Simulation summary

According to DFT (r2SCAN), an O atom (bonded to 1 In and 3 Zn; 3.12 Å from the defect) at interstitial H (charge -1; as H on metal; nearest metals Zn at 1.6 Å, In at 2.1 Å, Ga at 2.3 Å, Ga at 2.9 Å and Ga at 3.0 Å) in InGaZnO₄ quenched into the amorphous state at 270 K ps⁻¹ (remark: such values missed their lab check; a learned potential made the glass; usually not the lowest form at this charge) has a quadrupole coupling C_Q of ¹⁷O of 2.46 MHz and a field-gradient asymmetry η of 0.61.